Calculated properties

Compound, Case, Functional, Remark, D(0 K) [eV]
the gas-phase dissociation NbF4(NCO)⁻ → NbF4⁻ + NCO, -, ωB97M-V//ωB97X-D3(BJ), not checked against measurements; far from the other functionals, 4.53
splitting of gaseous GaH⁻ into a neutral gallium atom and a singly charged hydrogen anion, -, ωB97M-V//ωB97X-D3(BJ), not checked against measurements; more diffuse functions might bind the anion more, 2.08
gas-phase dissociation Co(OAc)⁻ (rearranged) → Co + OAc⁻, -, ωB97M-V//ωB97X-D3(BJ), not checked against measurements, 1.95
gas-phase dissociation Ni(vtms)(CO)2⁻ → Ni(vtms)(CO)⁻ + CO, vtms: vinyltrimethylsilane, ωB97M-V//ωB97X-D3(BJ), not checked against measurements; the double hybrid and the other functionals disagree, 1.21
the gas-phase dissociation SiMe2F(NHSiMe3)⁺ → SiMe2(NHSiMe3)⁺ + F, -, ωB97M-V//ωB97X-D3(BJ), not checked against measurements, 3.70
gas-phase unimolecular decomposition of the GeCl3(NC4H8) cation to the GeCl3 cation and neutral NC4H8, ligand: pyrrolidino, ωB97M-V//ωB97X-D3(BJ), not checked against measurements, 3.35
gas-phase dissociation NH2I⁻ (in loosely held pieces) → NHI⁻ (as loosely held pieces) + H, -, ωB97M-V//ωB97X-D3(BJ), not checked against measurements; a ground state's spin is unsure, 3.92
gas-phase dissociation AlMe2(SiH3)⁻ → AlMe2⁻ + SiH3, -, ωB97M-V//ωB97X-D3(BJ), not checked against measurements, 2.51